Calculated properties

When Ti8Si5Ge3 (Pm) (+2% biaxial strain in the (001) plane) is calculated with DFT (PBE), the density of states within about 0.4 eV of the Fermi energy is 0.612 states/eV per atom. We ran DFT (PBEsol) on trigonal Ti3Mo3C2N4 (P-3m1, #164) and found that its density of states within about 0.4 eV of the Fermi energy is 0.457 states/eV per atom. When orthorhombic Fe-Co-Pt compound Fe2CoPt (Amm2, #38) (uniaxial strain ∥ [001]: +3%, transverse dimensions constant) is calculated with r2SCAN meta-GGA, the density of states within about 0.4 eV of the Fermi energy is 0.770 states/eV per atom, the spin polarization P close to the Fermi level is -67.55 % and the largest on-site spin moment is 3.219 Bohr magnetons. We ran PBE+D3(BJ) on monoclinic Sn4S5Te3 (Cm, #8) (-1.5% equibiaxial strain in (100)) and found that its density of states within about 0.4 eV of the Fermi energy is 0.207 states/eV per atom, its strain-induced change in total energy is 4.173 meV atom⁻¹ and its mean in-plane stress σ∥ (positive = tensile) is -1.599 GPa. We ran SCAN on monoclinic Hf2NbTi3C6 (hafnium niobium titanium carbide) (C2/m, #12) (-2.4% equibiaxial strain in (001)) and found that its density of states within about 0.4 eV of the Fermi energy is 0.187 states/eV per atom. We ran DFT (PBE) on rhombohedral Mn3Co3S8 (manganese cobalt sulfide) (R-3m, #166) and found that its density of states within about 0.4 eV of the Fermi energy is 0.597 states/eV per atom, its spin polarization P close to the Fermi level is 16.47 % and its largest on-site spin moment is 2.858 Bohr magnetons. We ran DFT (PBE) on monoclinic In6Al2N7As (Cm, #8) ([001], [010] shear strain component = +3.38%) and found that its density of states within about 0.4 eV of the Fermi energy is 0.059 states/eV per atom, its strain-induced change in total energy is 2.483 meV atom⁻¹ and its shear stress σs is 1.479 GPa. When HfMo5CN5 (P3m1) is calculated with r2SCAN meta-GGA, the density of states within about 0.4 eV of the Fermi energy is 0.396 states/eV per atom. When monoclinic Ag-Cu-Sn compound AgCu5Sn2 (Pm, #6) (+1% equibiaxial strain in (100)) is calculated with optB88-vdW, the density of states within about 0.4 eV of the Fermi energy is 0.255 states/eV per atom. We ran DFT-LDA on trigonal Ga3B3N4P2 (P3m1, #156) and found that its density of states within about 0.4 eV of the Fermi energy is 0.239 states/eV per atom. When monoclinic Pd2SeS3 (Pc, #7) (+1.6% equibiaxial strain in (001), other strain components zero) is calculated with DFT (PBE), the density of states within about 0.4 eV of the Fermi energy is 0.186 states/eV per atom. When trigonal Pt2CdSe3 (platinum cadmium selenide) (P-3m1, #164) is calculated with DFT (PBEsol), the density of states within about 0.4 eV of the Fermi energy is 0.162 states/eV per atom.